r2SCAN gives tin in silicon (001) strained by +3% and exposed to chlorine at Δμ = −0.04 eV a γ of 0.421 J m⁻², a distance from a phase boundary of 0.97 eV and an energy change upon segregation ΔE$_{seg}$ of -0.114 eV.